Calculated properties

The reaction SiH4(g) + H* → SiH3* + H2(g) (exchange with a surface group; the molecule's Si atom gives one of its own H atoms to the leaving group, and takes the surface's) at a surface Si atom on H-passivated Si(001)-(2×1) with one C atom immediately below the reaction site (2.36 nm² supercell) was studied in ωB97M-V//r²SCAN+rVV10 with a CCSD(T) cluster correction (remark: not checked against measurements), where its E_a from the adsorbed state equals 2.59 eV, its energy of the transition state above the separated reactants equals 2.32 eV, its reverse barrier from the adsorbed products equals 2.48 eV and its maximum uphill energy along the full pathway through desorption, from any state to any later one equals 2.59 eV. dissociative electron attachment to gas-phase MoOCl4 yielding MoOCl3⁻ + Cl was studied in B2GP-PLYP-D3(BJ)//ωB97X-D3(BJ) (remark: not checked against measurements), where its E_th (thermochemical, 0 K) equals -0.69 eV.